crystal; symmetry; case; theory; remark; result
[Ru(C2H6O7P2)(H2O)4]+ in water; -; "octahedral, doublet, ligand bound by 2 phosphoryl O, protonated at alcohol O and phosphoryl O ×2; ligand, in any protonation state: 1-hydroxyethane-1,1-diphosphonate"; ωB97M-V/SMD//B3LYP-D4 with no outer waters; -; "lowest Wiberg bond order from Ru to the ligand's phosphoryl O 0.48; highest Wiberg bond order from Ru to the ligand's phosphoryl O 0.49; Ru–O(water) Wiberg bond order 0.35"
the gas-phase ion-pair formation e⁻ + FeCl(CO) → FeCl⁻ + CO⁺ + e⁻; -; -; r²SCAN-D4//ωB97X-D3(BJ); not checked against measurements; thermochemical threshold E_th(0 K) 14.30 eV
tmeda adsorbed on Co/Si-terminated CoSi(100); -; tmeda: tetramethylethylenediamine; rev-vdW-DF2; -; "ΔE_ZPE,ads 0.11 eV; adsorbate net charge from Bader charge analysis 0.11 e; adsorption-induced work function change at a coverage of one adsorbate per 1.17 nm² -1.45 eV; harmonic ν_max of the adsorbate 3040 cm-1"
substitutional chlorine impurity (Cl_O) in an amorphous oxide of In and Zn in the atomic ratio 1:5; -; O site, d(O–Zn) = 2.00, 2.11 Å and d(O–In) = 2.15, 2.21 Å in the pristine structure; HISS; "a learned potential made the glass; not checked against measurements; one site in one model"; "O vacancy filling energy relative to ½Cl2 (q = 0 empty, q = +1 filled, E_F at the CBM, negative if exothermic) -1.81 eV; O vacancy filling energy relative to ½Cl2 (q = +2 empty, q = +1 filled, E_F at the CBM, negative if exothermic) -2.16 eV"
coherent epitaxial Nb film on Ag(100); -; -; r²SCAN+rVV10; -; "lattice misfit of the film to the substrate, relative to the film's own bcc (100) (positive = film under tensile strain) -12.5 %; film strain from lattice misfit, fcc (100) at the same volume per atom as the unstrained state (positive for tension) -1.8 %"
free pair of neutral magnesium and xenon atoms; -; unrestricted formalism, lowest electronic state obtained; scalar-relativistic r²SCAN; -; "total spin squared ⟨S²⟩ at an interatomic distance of 3 Å 0.00; total spin squared ⟨S²⟩ at an interatomic distance of 3.25 Å 0.00; total spin squared ⟨S²⟩ at an interatomic distance of 3.5 Å 0.00; total spin squared ⟨S²⟩ at an interatomic distance of 3.75 Å 0.00; total spin squared ⟨S²⟩ at an interatomic distance of 4 Å 0.00"
F adsorbed on Si(100)-(2×1):Cl, one Cl per dimer atom; -; adsorbate loading of 0.85 per nm²; ωB97M-V//r²SCAN+rVV10; "not checked against measurements; a bond of the surface opens"; "adsorption energy, negative when adsorption is favourable -3.69 eV; adsorption energy with respect to 1/2 F2(g) -2.88 eV"
amorphous Hf2Si2O5N2 network; -; reaction Si-N + NH3 → Si-NH2 + H-N of one molecule with one Si-N bond, one bond picked for low TS energy, r = 1.78 Å, attacked Si coordination: 2 O + 2 N, leaving N coordination: 1 Si + 3 Hf (98°, 112°, 136° to the bond); transition-state theory on r²SCAN+rVV10; "not checked against measurements; a learned potential made the glass; other bonds change too; may be several orders of magnitude too high; the search is unsure in glasses with a metal; the highest of 2 saddles; includes the molecule's move from another atom, where it may react more easily; rough, as the saddle's unstable mode wasn't resolved; a higher saddle may lie on the way; no tunnelling or back reaction"; decadic logarithm of the rate coefficient in s⁻¹ for a molecule in the site neighbouring the bond at 25 °C 6.1
InF3 (01-12) surface; -; reaction In* + 3 F* + 2 CH4(g) → In vacancy + InF(CH3)2(g) + 2 HF(g) at a top In atom (originally bonded to 6 F), A = 1.17 nm² per surface cell; ωB97M-V//r²SCAN+rVV10; r2SCAN+rVV10 missed its lab check on which materials etch; net reaction energy per atom removed 6.09 eV
amorphous In-Ga-O with In:Ga = 3:1; -; "Ga atom (bonded to 4 O; 2.97 Å from the defect) at interstitial H (charge -1; as a hydroxyl; nearest metals In at 2.6 Å, In at 2.8 Å, In at 2.8 Å, In at 2.9 Å and Ga at 3.0 Å)"; HSE06 on r²SCAN geometries; "such values missed their lab check; a learned potential made the glass; the structure isn't a minimum in HSE06; it may ionize in a larger cell; metals trap two of the electrons, and in HSE06 such forms are almost never as stable as charge +1; includes a lasting rearrangement of the glass"; ⁷¹Ga C_Q 15.7 MHz
amorphous form of InGaZnO4; -; "O atom (bonded to 2 In and 2 Zn; 3.92 Å from the defect) at interstitial H (charge -1; as a hydroxyl; nearest metals Zn at 2.4 Å, Ga at 2.5 Å, Ga at 2.5 Å, In at 2.7 Å and Zn at 3.2 Å)"; HSE06 on r²SCAN geometries; "such values missed their lab check; a learned potential made the glass; metals trap two of the electrons, and in HSE06 such forms are almost never as stable as charge +1; includes a lasting rearrangement of the glass"; ¹⁷O C_Q 1.65 MHz
GeSi3; #115; point defect Se_Ge, ordered alloy; HSE06 hybrid DFT; "a further charge may be stable; this method missed its lab check"; "highest stable defect charge state 2 e; minimum stable charge state 0.00 e"